DFT results

Within ωB97M-V//r2SCAN+rVV10, atomic F adsorbed on α-cristobalite SiO2(101) with 4.9 Si-H per nm² (coverage 0.61 per nm², reacted: on 1 Si, H came loose from the slab, and in the surface 1 Si-H bond opened) (remark: not checked against measurements; other products may be lower) is found to have a reactive adsorption energy relative to the gas-phase molecule (negative = exothermic) of -2.76 eV.
Within r2SCAN+rVV10, SiH₂Cl₂ adsorbed on the clean α-MoO₃(010) surface (coverage 0.77 per nm², reacted: split into SiHCl2 (on O) and H (on O), 1 Si-H bond opened) (remark: not checked against measurements; electrons probably enter the slab's conduction band, so it's sensitive to the cell and method; other products may be lower) is found to have a reactive adsorption energy relative to the gas-phase molecule (negative = exothermic) of -1.96 eV.
Within ωB97M-V//r2SCAN+rVV10, AlMe2(OiPr) adsorbed on β-Si3N4(0001) with 6.0 F and 6.0 NH per nm² (coverage 0.67 per nm², reacted: split into AlC4H10OF (with F from the surface, on F) and CH3 (on Si), 1 Al-C bond opened) (remark: not checked against measurements; counts from the monomer, though the vapour can be largely dimers; other products may be lower) is found to have a reactive adsorption energy relative to the gas-phase molecule (negative = exothermic) of -1.40 eV.
F₂ on a fluorinated monoclinic HfO₂(001) slab with 7.6 F in bridging sites per nm² (coverage 0.95 per nm², reacted: split into 2 × F (on Hf), 1 F-F bond opened) was studied in r2SCAN+rVV10 (remark: not checked against measurements; one of several forms of this termination; the surface is metastable, as it has a lower form; other products may be lower), where its reactive adsorption energy relative to the gas-phase molecule (negative = exothermic) equals -3.50 eV.
Zr(NMe2)4 adsorbed on 4H-SiC(0001), with one OH on each top Si atom (coverage 1.02 per nm², reacted: ZrC8H26N4 (with H2 from the surface, on O)) was studied in rev-vdW-DF2//r2SCAN+rVV10 (remark: not checked against measurements; an idealized termination; other products may be lower), where its reactive adsorption energy relative to the gas-phase molecule (negative = exothermic) equals -2.38 eV.
EtSH adsorbed on hydroxylated bixbyite Y2O3(111), with 3.1 bridging OH per nm² (coverage 0.52 per nm², reacted: split into C2H5S (on Y) and H (on O), 1 S-H bond opened) was studied in rev-vdW-DF2//r2SCAN+rVV10 (remark: not checked against measurements; other products may be lower), where its reactive adsorption energy relative to the gas-phase molecule (negative = exothermic) equals -1.75 eV.
SiMe3Cl adsorbed on hydroxylated wurtzite ZnO(0001), with 5.6 bridging OH per nm² (coverage 0.92 per nm², reacted: split into SiC3H9 (on O) and Cl (on Zn), 1 Si-Cl bond opened) was studied in r2SCAN+rVV10 (remark: not checked against measurements; the slab has an unscreened polarization field; other products may be lower), where its reactive adsorption energy relative to the gas-phase molecule (negative = exothermic) equals -2.84 eV.
Within r2SCAN+rVV10, MoO2Cl2 adsorbed on bare Rh(111) (coverage 1.01 per nm², reacted: split into MoO2Cl (on Rh) and Cl (on Rh), 1 Mo-Cl bond opened) (remark: this method missed its lab check; other products may be lower) is found to have a reactive adsorption energy relative to the gas-phase molecule (negative = exothermic) of -3.25 eV.
PCl₃ on clean Mo(110) (coverage 0.89 per nm², reacted: split into P (on Mo) and 3 × Cl (on Mo), 3 P-Cl bonds opened) was studied in vdW-DF2 (remark: the same calculation in r2SCAN+rVV10 missed its lab check), where its reactive adsorption energy relative to the gas-phase molecule (negative = exothermic) equals -6.98 eV.
Within r2SCAN+rVV10, DEZ adsorbed on the clean Ti(0001) surface (coverage 0.84 per nm², reacted: split into ZnC2H5 (on Ti), C2H2 (on Ti) and 3 × H (on Ti), 1 Zn-C and 3 C-H bonds opened) (remark: this method missed its lab check; the slab's magnetism is unchecked; the slab's magnetism is probably much exaggerated; other products may be lower) is found to have a reactive adsorption energy relative to the gas-phase molecule (negative = exothermic) of -5.21 eV.
WCl₆ on a distorted clean cubic TaN(100) surface (coverage 0.65 per nm², reacted: split into WCl3 (on N and Ta) and 3 × Cl (on Ta), 3 W-Cl bonds opened) was studied in rev-vdW-DF2 (remark: the same calculation in r2SCAN+rVV10 missed its lab check; the thin slab distorts; the surface is metastable, as it has a lower form; other products may be lower), where its reactive adsorption energy relative to the gas-phase molecule (negative = exothermic) equals -7.45 eV.
SiH₂I₂ adsorbate on a hydroxylated monoclinic ZrO₂(1̄11) surface with a bridging OH coverage of 4.5 per nm² (coverage 0.75 per nm², reacted: split into SiH2 (on O and Zr), I (on Zr) and I (unbound), 2 I-Si bonds opened) was studied in HSE06-D3//r2SCAN+rVV10 (remark: not checked against measurements; other products may be lower), where its reactive adsorption energy relative to the gas-phase molecule (negative = exothermic) equals -3.16 eV.